Simulation summary

With DD-PBE0 on HSE06 geometries, we obtain for Mg on Si's site next to interstitial Na in α-quartz SiO2 in P3221 (charge 0, spin 1/2, about C1 symmetry, nucleus: Mg with 4 O at 1.82 to 1.97 Å, part of the defect, 1.97 Å from the atom with the most spin) (remark: the isotropic part lacks core polarization) an A_iso(²⁵Mg) of 4.34 MHz and a b(²⁵Mg) = (A∥ − a)/2 of 0.13 MHz. Calculations on a substitutional niobium impurity at the magnesium site (Nb_Mg) in MgSe4Zn3 in #215 (alloy with an ordered atomic arrangement) with r²SCAN (remark: the spin is unsure) yield a Nb site-projected magnetic moment inside the PAW augmentation sphere, defect charge 0 of 1.92 μB. Calculations on the etch step Cl(g) → Cl (on its neighbour Si), with none of the surface's bonds parted (the first reaction of Cl• near the Si-Si back bond of (*Si)2(*SiCl)SiCl; doped with As; As in place of a subsurface Si, two bonds from the site) on Si(100)(2×1)-Cl, one Cl atop each dimer atom (in-plane supercell area: 1.18 nm2) with r²SCAN+rVV10 (remark: without the halogen atom's spin-orbit coupling) yield a ZPE correction to the adsorption energy before reaction of 0.01 eV. Calculations on one Sr interstitial in porous carbon-doped oxide (SiCOH) with a methyl-to-Si ratio of 2/3 (charge state +1, EF at midgap, averaged over the lowest-energy site of each cell) with r²SCAN+rVV10 on r²SCAN geometries (remark: not checked against measurements; the glass is a bond-switching model) yield a solution energy with bulk strontium as the reference state of -0.60 eV and a solution energy referenced to the isolated Sr atom of -2.57 eV. Calculations on a substitutional niobium impurity at the titanium site (Nb_Ti) in rhombohedral barium titanium oxide with r²SCAN with HSE06 band edges (remark: a further charge may be stable; this method missed its lab check) yield a most positive thermodynamically stable charge state of 1 e and a lowest thermodynamically stable charge state of 0.00 e. Calculations on the acid ionization [TaO(C2H4NO2)2(OH)(H2O)](aq) ⇌ H⁺(aq) + [TaO(C2H4NO2)2(OH)2]⁻(aq) (ligand, in any protonation state: glycinate) with ωB97M-V/SMD//B3LYP-D4 with 12 explicit outer waters (remark: this method missed its lab check; the method's mean absolute error on like measurements is 1.6 log units) yield an acidity constant pK_a at 25 °C of 5.0 and a standard Gibbs energy of reaction (ΔrG°) at 25 °C of 28.3 kJ/mol. With HSE06 on r²SCAN geometries, we obtain for a Ga atom (bonded to 5 O; 3.96 Å from the defect) (the higher in coupling of 2 such) at an O vacancy (charge +2; the missing O was bonded to 4 In; nearest metals In at 2.2 Å, In at 2.4 Å, In at 2.6 Å, In at 2.7 Å and In at 3.5 Å) in a-In-Ga-O (cation ratio In:Ga = 2:1) (remark: such values missed their lab check; a learned potential made the glass) a nuclear quadrupole coupling constant C_Q of ⁷¹Ga of -18.4 MHz. With HSE06 on r²SCAN geometries, we obtain for an O atom (neighbours In at 2.11 Å (which has 4 O), In at 2.11 Å (5 O), In at 2.24 Å (5 O); 2.19 Å from the defect) at an O vacancy with one H 3.5 Å away (charge 0; as H on metal; the missing O was bonded to 2 In, 1 Ga and 1 Zn; the metals nearest to the vacant site are Zn at 1.9 Å, In at 1.9 Å, Zn at 2.7 Å, In at 2.7 Å and In at 3.5 Å) in amorphous indium gallium zinc oxide with an atomic ratio of In:Ga:Zn = 4:1:1 (remark: not checked against measurements; a learned potential made the glass; it may ionize in a larger cell; this form is never the stable one in HSE06) a Fermi contact coupling A_iso of ¹⁷O of -58.8 MHz, a smallest-magnitude principal value of the ¹⁷O hyperfine tensor of -39.2 MHz, a ¹⁷O HFC tensor principal value of intermediate magnitude of -39.8 MHz and a principal ¹⁷O hyperfine coupling constant of largest magnitude of -97.4 MHz. With ωB97M-V/SMD//B3LYP-D4, we obtain for TS1 (aqueous Si–O cleavage by OH⁻, Si(OSiH3)F2-OSiH3 cluster model of SiO2) (6 further explicit waters, etchant at 1 mol/L, associative path; at this point: Si-O forms and H transfer) a Si-O WBO (bond to leaving group) of 0.76, an intrinsic atomic orbital partial charge on the central silicon atom of 2.01 e, an IAO-derived partial atomic charge on the O being displaced of -1.01 e and a bond order (Wiberg) of the nascent Si–O bond of 0.18. Calculations on the reaction Hf(TMEDA)* + 4 F* → Hf vacancy + HfF4(TMEDA)(g) (TMEDA = tetramethylethylenediamine) at a top Hf atom (originally bonded to 6 F) on non-crystalline HfOF2 (in-plane supercell area: 1.39 nm2) with r²SCAN+rVV10 (remark: not checked against measurements; one site of one small amorphous model) yield an E_des(etch product) of 2.99 eV. With PBE0-D3(BJ)//ωB97X-D3(BJ), we obtain for the gas-phase dissociative ionization e⁻ + CoCp(CO)(py) → CoCp(py)⁺ + CO + 2 e⁻ (py: pyridine) (remark: not checked against measurements; a ground state's spin is unsure) a thermodynamic threshold (T = 0 K) of 6.65 eV. Calculations on the reaction Ti-O + CH3OH → Ti-OCH3 + H-O of one molecule with one Ti-O bond in non-crystalline TiO2 (scissile bond of 1.93 Å chosen to give a low-energy product, attacked Ti center 5-fold coordinated by O, departing O 2-fold by Ti with a bond angle of 155°) with r²SCAN on r²SCAN+rVV10 geometries (remark: not checked against measurements; a learned potential made the glass; other bonds change too; the search is unsure in glasses with a metal; includes a lasting rearrangement of the glass) yield an energy of the pre-reaction complex relative to the gas-phase molecule and the bare glass of 0.21 eV.